Computed values

[r²SCAN] AlCuMgLi(331) (#216): specific surface energy = 0.90 J/m2
[r²SCAN+rVV10] Ba2Ag5Sn3 (Ibam), (101) surface: specific surface energy = 0.77 J/m2
[r²SCAN+rVV10] ordered In0.5Ga0.5As(102) (#122): specific surface energy = 0.76 J/m2
[r²SCAN] gamma-WSr3O6(001) (remark: may be polar): specific surface energy = 1.14 J/m2
[r²SCAN] zincospiroffite (Zn2Te3O8), (110) surface: specific surface energy = 0.40 J/m2
[r²SCAN] CuNi6Zr2(110) (#12), spin-paired calculation: specific surface energy = 2.33 J/m2
[r²SCAN] Zr2GaSi (Amm2), (100) surface: specific surface energy = 1.94 J/m2
[r²SCAN] Au3RhBa6(11-2) (#14): specific surface energy = 0.45 J/m2